Simulation summary

We ran PBE on NbTe₄ (space group P4/mcc) and found that its bulk modulus is 33 GPa. When VTiNb₂S₈ (space group Cm) is calculated with PBEsol, the lattice constant a is 14.30 Å, the lattice constant b is 4.798 Å, the lattice constant c is 7.630 Å, the density is 3.621 g/cm³, the mean distance to the nearest neighbour is 2.309 Å and the β of the conventional cell is 108.6 °.